Calculated properties

crystal, space group, case, functional, remark, result
InNa3Sb2, P2_1/c, "tin substitutional on antimony (site 3 of 4), substituted fraction x = 1/16", r²SCAN, -, calculated widest gap near the Fermi level 0.299 eV; calculated gap between filled and empty levels 0.000 eV
Ni3La2P4, P-4m2, "neutral phosphorus monovacancy (3-fold site), 36-atom supercell", DFT-LDA, -, density of states within about 0.4 eV of the Fermi level 0.443 states/eV per atom
NiMnSe2O8, P-3m1, "neutral selenium monovacancy, 36-atom supercell", HSE, not the ground state; doubtful, calculated widest gap near the Fermi level 2.253 eV; calculated gap between filled and empty levels 2.253 eV; net spin moment of the cell 15 μB; largest spin moment on one atom 3.894 μB
NiCu2AsS4, I-42m, -, MACE-MPA-0 (machine-learned potential), -, elastic constant C44 26.23 GPa; Poisson's ratio (Hill average) 0.367; longitudinal speed of sound in a polycrystal 4.359 km/s; transverse speed of sound in a polycrystal 1.997 km/s; elastic Debye temperature 254.5 K
alpha-CeC2, -, -, r2SCAN+D4, "doubtful: the average over energy may be far from the value at the Fermi level itself, and can even change the other way", density of states within about 0.2 eV of the Fermi level 1.352 states/eV per atom
Sr3GeO, Imma, -, GGA-PBEsol, "doubtful: differences from other cells or methods may come from unequal k-meshes, smearings or other settings", shear modulus (Hill average) 18.68 GPa; Young's modulus (Hill average) 49.80 GPa
Ga2Li2SeTe3, C2, -, AM05, -, energy of formation -0.7 eV per atom
orthorhombic NiGe, Pnma, "(010) surface, 5.1 Å film", r²SCAN, -, mean distance to the nearest neighbour 2.299 Å; distance between the film's outermost nuclei 3.286 Å; shortest distance between two atoms 2.294 Å